formula, symmetry, functional, remark, heat of formation [eV atom⁻¹]
NiCoRhV, Pmmm, MACE-MPA-0 (machine-learned potential), -, -0.26
ordered CaTe0.8Se0.2, C2/m, DFT-LDA, doubtful: it includes the strain energy of another functional's geometry, -1.83
ZnIrCa2O6, R3, r2SCAN meta-GGA, -, -1.99
Co3SrO4, Cmmm, DFT (PBEsol), -, -1.23
Ag5SbS4, C2/m, DFT (PBEsol), -, -0.05
TaTiO4, Cmc21, MACE-MPA-0 (machine-learned potential), -, -2.90
KIBr2, P63/mmc, PET-MAD-S 1.6+D3(BJ) (machine-learned potential), doubtful: it relaxed to a cell whose proportions differ from the given one's by over 8%, -1.24
Ga2Hf7O6, C2/m, r2SCAN meta-GGA, doubtful: two programs disagree under PBEsol, -2.36
Co2Ni3, Immm, BEEF-vdW, doubtful: it includes the strain energy of another functional's geometry, 0.02
Cu3Pt2Ir2, C2/m, r2SCAN meta-GGA, -, 0.02
V5NbC2As2, Amm2, TM, doubtful: it includes the strain energy of another functional's geometry, -0.61
Bi2NiCoIn2, R3m, r2SCAN meta-GGA, -, 0.08